Computed values

Task: estimate the DD-r2SCAN result for the (O_i + Ta_Hf) complex in ZrHfO4 in Pc (ordered alloy, lowest-energy configuration for each charge state) (remark: the supercell may bias an open shell's anisotropy; not checked against measurements).
Answer: lowest principal value of the elastic dipole (positive if it expands the crystal) (charge -2, Fermi level at the valence band top) 0.8 eV, middle principal value of the elastic dipole (positive if it expands the crystal) (charge -2, Fermi level at the valence band top) 5.1 eV and highest principal value of the elastic dipole (positive if it expands the crystal) (charge -2, Fermi level at the valence band top) 18.3 eV

Task: estimate the HSE06 hybrid DFT result for the Si_Te defect in BiSbTe3 in P2/m (ordered alloy, 2n site, 1 Sb + 2 Bi nearest neighbours at a mean 3.04 Å) (remark: a further charge may be stable; this method missed its lab check).
Answer: highest stable charge 0.00 e and lowest stable charge -2 e

Task: estimate the LAK with a full core hole on r2SCAN geometries result for an O atom (neighbours In at 2.13 Å (which has 5 O), In at 2.14 Å (5 O), In at 2.25 Å (6 O), In at 2.37 Å (6 O)) in amorphous In-Zn oxide (In:Zn = 5:1) (defect-free, quenched sample 1, rearranged to a lower form, 1 eV broadening, energy scale calibrated to ZnO's measured peak) (remark: not checked against measurements; a learned potential made the glass).
Answer: peak cross-section of the O K-edge absorption (1st of 2 peaks) 1.26 Mb and peak cross-section of the O K-edge absorption (2nd of 2 peaks) 0.67 Mb

Q: What does rev-vdW-DF2 give for CH3CH(CH3)OH* → CH3C(CH3)OH* + H* on Mo(110) already carrying 2.7 × 10¹⁴ CH2CHCH2/cm² (in-plane cell area 1.12 nm²)?
A: The C-H distance in the transition state (breaking bond) is 1.55 Å, the magnitude of the transition state's imaginary frequency (rigid slab) is 977 cm-1, the net Bader charge on the adsorbate in the transition state is -0.41 e and the zero-point correction to the forward barrier is -0.21 eV.

Q: What does ωB97X-D3(BJ) give for the bimolecular gas-phase insertion step SiHCl + In(CH3)3 → In(SiHClCH3)(CH3)2?
A: The Hirshfeld charge on the In in the product is 0.49 e and the Hirshfeld charge on the Si in the product is 0.18 e.

Q: What does r2SCAN+rVV10 give for the band of the N-H stretch of weakly hydrogen-bonded NH bonded to two Hf and Si (one mode per cell) at the reacting site after the step N-H* + SiMe3(NMe2) → N-SiMe3* + HNMe2 on aminated m-HfO2(001) carrying 3.8 μ2-NH2 and 3.8 μ2-OH per nm² (in-plane cell area of 1.1 nm²) (remark: such values missed their lab check in r2SCAN+rVV10; the product may have lower forms)?
A: The harmonic wavenumber is 3393 cm-1 and the harmonic wavenumber with D in place of H is 2475 cm-1.

Task: estimate the B2GP-PLYP-D3(BJ)//ωB97X-D3(BJ) result for gaseous Fe(iPr-amd)2 (name: bis(N,N'-diisopropylacetamidinato)iron) (remark: not checked against measurements; spin-contaminated; an electronic state is unsure; more diffuse functions might bind the anion more; the ion is at best metastable).
Answer: adiabatic electron affinity -0.67 eV and anion vertical detachment energy -0.37 eV

Q: What does HSE06 hybrid DFT give for Hf on Al's site next to Zr on Al's site in wurtzite AlN in P63mc (charge -1, spin 1/2, about Cs symmetry, nucleus: Al with 4 N at 1.83 to 1.90 Å, 3.22 Å from the atom with the most spin, mean of 2 alike) (remark: the isotropic part lacks core polarization)?
A: The principal ²⁷Al hyperfine value (smallest in size) is 21.7 MHz, the principal ²⁷Al hyperfine value (middle in size) is 21.9 MHz and the principal ²⁷Al hyperfine value (largest in size) is 25.8 MHz.

Q: What does rev-vdW-DF2 give for the reaction SiH2C(CH3)(NCH3)2* → Me-amd* + SiH2* on Ni/Si-terminated NiSi(010) (axes b < a < c) (Me-amd: N,N'-dimethylacetamidinate) (remark: not checked against measurements)?
A: The reaction energy (each species adsorbed separately) is -0.87 eV.

Task: estimate the RPBE on r2SCAN geometries result for substitutional Pd on the Ta site in amorphous Ta75Si25 (arithmetic mean over sites) (remark: not checked against measurements; a learned potential made the glass).
Answer: substitution energy (against bulk Pd and bulk Ta) -0.36 eV

Q: What does ωB97M-V/C-PCM//B3LYP-D4 give for the aqueous cleavage of the Si-O bond of SiF3-OSi(OH)F2 (a cluster model of SiO2) by H3PO4 (3 further explicit waters, etchant at 1 mol/L, associative path) (remark: this method missed its lab check)?
A: The Gibbs energy of the second intermediate relative to the separated reactants (adduct, 25 °C) is 10.3 kJ/mol and the Gibbs energy of the product complex relative to the separated reactants (25 °C) is 23.3 kJ/mol.

Task: estimate the rev-vdW-DF2 result for the band of the O-H stretch of hydrogen-bonded OH bonded to Mo (one mode per cell) at the reacting site after the step O-MoOCl3* + H2O → O-MoOCl2(OH)* + HCl (earlier: MoOCl4 binds at O-H and loses Cl as HCl) on α-cristobalite SiO2(101) with a single-silanol density of 4.9 nm⁻² (in-plane cell area of 1.6 nm²) (remark: the product may have lower forms).
Answer: mean length of the stretching bonds 1.009 Å

Q: What does ωB97M-V//r2SCAN+rVV10 give for the reaction Ga* + 3 F* + 2 NH3(g) → GaF3(NH3)2(g) at the added Ga atom (originally bonded to 6 F) on GaF3(01-12) slab with one more GaF3 unit (surface area of 2.01 nm² per cell) (remark: not checked against measurements)?
A: The overall reaction energy per atom removed is 0.19 eV.

Q: What does RPBE give for GaN in F-43m (pure shear stress on the (111) plane in the [11-2] direction)?
A: The true shear stress (at 1.4% shear strain) is 1.01 GPa, the true shear stress (at 3.5% shear strain) is 2.42 GPa, the true shear stress (at 7% shear strain) is 4.52 GPa, the true shear stress (at 10.5% shear strain) is 6.30 GPa, the true shear stress (at 14% shear strain) is 7.80 GPa and the true shear stress (at 17.5% shear strain) is 9.09 GPa.

Task: estimate the r2SCAN meta-GGA result for Sn-substituted ZnO in the zinc blende structure, 4.17% of cation sites, charge-balanced by empty cation sites (4.17% of cation sites) (stress-free, Zn44Sn2O48 SQS supercell, one configuration) (remark: the same calculation in HSE06 missed its lab check).
Answer: computed band gap (counting any defect levels) 0.75 eV

Task: estimate the r2SCAN meta-GGA result for a Zn atom (bonded to 4 O; 3.99 Å from the defect) at an O vacancy holding one H (charge -1; as H on metal; the missing O was bonded to 1 In and 3 Zn; nearest metals In at 1.5 Å, Zn at 1.8 Å, Zn at 1.9 Å, Zn at 2.2 Å and In at 3.3 Å) in amorphous In-Zn-O with In:Zn = 1:3 (remark: not checked against measurements; a learned potential made the glass; it may ionize in a larger cell; metals trap two of the electrons, and in HSE06 such forms are almost never as stable as charge +1; without the cell's charged background, about 0.2 eV higher per unit of positive charge; with the core hole its sign may differ).
Answer: initial-state Zn 1s binding-energy shift (relative to its element's mean in the defect-free film) 0.05 eV and initial-state Zn 1s binding-energy shift (relative to the same atom without the defect) -0.12 eV

Q: What does ωB97M(2) with measured sublimation enthalpies give for the reaction Pt(CH3)2(CO)2(g) + 1/2 CH3OH(g) → Pt(s) + 5/2 CO(g) + 2 CH4(g) (remark: the same calculation in ωB97M-V missed its lab check)?
A: The reaction enthalpy at 298 K is -0.83 eV.

Task: estimate the r2SCAN meta-GGA result for an O atom (bonded to 3 Ga at 1.90 to 1.92 Å) in a-Ga2O3 (defect-free, melt-quenched sample 7) (remark: such values missed their lab check; a learned potential made the glass).
Answer: quadrupole coupling C_Q of ¹⁷O 5.57 MHz and field-gradient asymmetry η 0.22

Task: estimate the optB88-vdW//rev-vdW-DF2 result for CH3 adsorbed on the Rh(111) surface with 1.9 preadsorbed EtCp ligands per nm² (in-plane cell area 1.57 nm²) (remark: the same calculation in rev-vdW-DF2 missed its lab check on clean surfaces).
Answer: adsorption energy (negative if bound) -1.98 eV

Task: estimate the PBEsol on r2SCAN geometries result for Ag on B's site in ZrB2 in P6/mmm (remark: not checked against measurements; may not be converged with the cell's size).
Answer: solution energy (against bulk Ag and bulk B) 5.46 eV

Q: What does rev-vdW-DF2//r2SCAN+rVV10 give for the reaction Sc(NH2)* + F* + NH3(g) → Sc(NH2)2* + HF(g) at a top Sc atom (originally bonded to 5 F) on fivefold-coordinated site on ScF3(100) (surface area of 1.62 nm² per cell) (remark: not checked against measurements; includes a rearrangement of the surface)?
A: The reaction energy of the ligand's uptake is 1.22 eV.

Task: estimate the r2SCAN ΔSCF result for a Zn atom (neighbours O at 1.93, 2.01 and 2.02 Å; H at 1.65 Å; nearest metal Zn at 2.98 Å; 1.65 Å from the defect) at an O vacancy with one H 4.0 Å away (charge +1; as H on metal; the missing O was bonded to 1 In and 2 Zn; the metals nearest to the vacant site are Zn at 1.8 Å, In at 2.2 Å, Zn at 2.3 Å, In at 2.8 Å and Ga at 3.1 Å) in a-InGaZnO4 obtained at a quenching rate of 270 K ps⁻¹ (remark: not checked against measurements; a learned potential made the glass; includes a lasting rearrangement of the glass; without the cell's charged background, about 0.2 eV higher per unit of positive charge).
Answer: core-level Zn 2p binding-energy shift (relative to its element's mean in the defect-free film) 0.28 eV

Task: estimate the r2SCAN meta-GGA result for Co migration by the vacancy mechanism in OsAl in Pm-3m (on Os's site, paired with a vacancy of Os) (remark: not checked against measurements; an upper bound; activation energies built on it missed their lab check).
Answer: migration barrier (in all three dimensions) 2.76 eV and top of the highest hop in which the guest moves (above the lowest guest-vacancy pair) 2.59 eV

Q: What does r2SCAN+rVV10 give for monoclinic (P21/c) ZrO2 with Zn on 3.12% of the cation sites and Mo on 3.12% of the cation sites (stress-free, one quasi-random Zr30ZnMoO64 cell)?
A: The mean bond length of Mo is 1.955 Å.

Q: What does B3LYP-D4/C-PCM give for the intermediate in the aqueous oxidation of the Si-Si bond of SiH3-SiH3 (a cluster model of silicon) by HO2⁻ (2 further explicit waters, etchant at 1 mol/L, multistep oxidation; at this point: with the bond whole)?
A: The Si-Si distance (bond to the leaving group) is 2.353 Å.

Q: What does ωB97M-V/C-PCM//B3LYP-D4 give for the breaking of the W-O bond in a cluster model of WO3, WO2(OH)-OWO2OH, on reaction with H2SO4 in the aqueous phase (3 additional explicit water molecules, 1 M preassociated etchant, incoming ligand binds to the metal first) (remark: this method missed its lab check; includes the metal's uptake of water; the metal may hold too few waters; forms with a further bridge, which can be much lower, were left out)?
A: The Gibbs energy of the product complex relative to the separated reactants (25 °C) is -49.9 kJ/mol.

Q: What does ωB97M-V/SMD//B3LYP-D4 give for the Si-Si bond-breaking attack of HF2⁻(aq) on the SiH(SiH3)2-SiH3 cluster model of silicon (1 M etchant, 4 more waters treated explicitly, associative channel, distinct from the lowest-lying path found) (remark: this method missed its lab check; rough, as a constrained structure stands in for a saddle)?
A: The Gibbs energy barrier at 25 °C (largest rise from the reactants or any minimum reached first) is 121.4 kJ/mol.

Task: estimate the r2SCAN+rVV10 result for the reaction Hf* + 4 F* + 3 Htfac(g) → Hf vacancy + HfF(tfac)3(g) + 3 HF(g) (tfac = trifluoroacetylacetonate) at a top Hf atom (originally bonded to 6 F) on HfF4(100) facet (surface area of 1.52 nm² per cell) (remark: this method missed its lab check on which materials etch).
Answer: overall reaction energy per atom removed 3.17 eV

Task: estimate the ωB97M-V/SMD//B3LYP-D4 result for the first-formed intermediate in the aqueous reaction of HF2⁻ with the SiBN model cluster SiF3-NHBH2 that breaks the silicon–nitrogen bond (3 further explicit waters, etchant at 1 mol/L, associative path; at this point: adduct).
Answer: Si-N Wiberg bond order (bond to the leaving group) 0.69, intrinsic atomic orbital charge on the central Si 2.02 e and intrinsic atomic orbital charge on the leaving N -0.97 e

Q: What does G0W0@ωB97X-D3(BJ)//ωB97X-D3(BJ) give for gaseous Ni(NH3) (name: amminenickel) (remark: not checked against measurements; a ground state's spin is unsure; spin-contaminated)?
A: The binding energy of occupied level 7 (counted from the highest, with levels of like energy grouped) is 13.4 eV, the binding energy of occupied level 8 (counted from the highest, with levels of like energy grouped) is 13.5 eV, the binding energy of occupied level 9 (counted from the highest, with levels of like energy grouped) is 18.0 eV and the binding energy of occupied level 10 (counted from the highest, with levels of like energy grouped) is 29.1 eV.

Task: estimate the r2SCAN+rVV10 result for a C atom (in C11H10Co2O5; bonded to 3 H and C; one of 3 alike) of the adsorbed product of the step CCTBA → CO* + C11H10Co2O5* (CCTBA dissociates at its Co-C bond) on clean α-Al2O3(0001) (surface coverage 0.73 nm⁻²) (remark: the product may have lower forms).
Answer: bond length C-H 1.09 Å, bond length C-C 1.54 Å and height above the adsorbate-free surface's top heavy atom 4.4 Å

Task: estimate the rev-vdW-DF2 result for the band of the antisymmetric Si-N stretch of N bonded to Hf and two Si (one mode per cell) at the reacting site after the step N-HfCl(NH2)2* + NH3 → N-Hf(NH2)3* + HCl (earlier: HfCl4 binds at N-H and loses Cl as HCl, then NH3 replaces the grafted group's Cl with NH2, releasing HCl (twice)) on β-Si3N4(0001) with 6.0 NH2 and 6.0 NH per nm² (1.5 nm² cell) (remark: the product may have lower forms).
Answer: mean length of the stretching bonds 1.706 Å